Computed values

Formula	Case	Method	Remark	Result
bare (110) face of tungsten	reaction HfI4 → HfI3* + I* at a full inhibitor layer of aniline (bound by aniline → C6H6N* + ½ H2; 2.7 per nm²), less one molecule per cell,, 1.48 nm² periodic slab, gas held at 10 Pa	transition-state theory on r²SCAN+rVV10	not checked against measurements; other bonds change too; with estimated vibrations	common logarithm of the net per-site reaction rate in s⁻¹ at 150 °C, competition from other reactions ignored 3.8; common logarithm of the net per-site reaction rate in s⁻¹ at 250 °C, competition from other reactions ignored 3.9; common logarithm of the net per-site reaction rate in s⁻¹ at 350 °C, competition from other reactions ignored 3.9
bare (111) face of copper	reaction [C6H6N]* + Ru(EtCp)(dmpd) → dmpd* + [C6H6N]Ru(EtCp) (Ru(EtCp)(dmpd) = (2,4-dimethylpentadienyl)(ethylcyclopentadienyl)ruthenium) at a full inhibitor layer of aniline (bound by aniline → C6H6N* + ½ H2; 5.4 per nm²), 1.48 nm² periodic slab, gas held at 10 Pa	transition-state theory on r²SCAN+rVV10	not checked against measurements; a surface atom is drawn up, over an unknown barrier; from a constrained structure, not a true saddle; the final products' energy is unknown; with estimated vibrations	common logarithm of the net per-site reaction rate in s⁻¹ at 150 °C, competition from other reactions ignored -44.7; common logarithm of the net per-site reaction rate in s⁻¹ at 250 °C, competition from other reactions ignored -36.4; common logarithm of the net per-site reaction rate in s⁻¹ at 350 °C, competition from other reactions ignored -30.8
bare (0001) face of ruthenium	reaction imidazole → C3H3N2* + H* (by C-H scission), 1.01 nm² periodic slab, gas held at 10 Pa	transition-state theory on rev-vdW-DF2//r²SCAN+rVV10	this method missed its lab check on sticking probabilities; a lower path may exist; assumes that the H is carried off	common logarithm of the net per-site reaction rate in s⁻¹ at 150 °C, competition from other reactions ignored 4.5; common logarithm of the net per-site reaction rate in s⁻¹ at 250 °C, competition from other reactions ignored 4.4; common logarithm of the net per-site reaction rate in s⁻¹ at 350 °C, competition from other reactions ignored 4.4; common logarithm of the net per-site reaction rate in s⁻¹ at 450 °C, competition from other reactions ignored 4.4
non-crystalline HfO2 with 6.7 surface OH groups per square nanometer	reaction [C6H4FN]H* + Hf(NMe2)4 → [C6H4FN]Hf(NMe2)3* + HNMe2 (Hf(NMe2)4 = tetrakis(dimethylamido)hafnium) at a full inhibitor layer of FC6H4NH2 (bound by FC6H4NH2 + OH* → C6H5NF* + H2O; 3.3 per nm²), 1.19 nm² periodic slab, gas held at 10 Pa	transition-state theory on optB88-vdW//r²SCAN+rVV10	not checked against measurements; an unconfirmed saddle; one patch of a glass that a learned potential made; other bonds change too; with estimated vibrations	common logarithm of the net per-site reaction rate in s⁻¹ at 150 °C, competition from other reactions ignored -9.2; common logarithm of the net per-site reaction rate in s⁻¹ at 250 °C, competition from other reactions ignored -8.8; common logarithm of the net per-site reaction rate in s⁻¹ at 350 °C, competition from other reactions ignored -8.6